Q: What does DFT (PBEsol) give for ScSiGeNbTe8 (space group No. 8)?
A: The energy of mixing ΔE_mix (reference states: ScGe2NbTe8 and ScSi2NbTe8, both in space group Cm) is 7.235 meV atom⁻¹.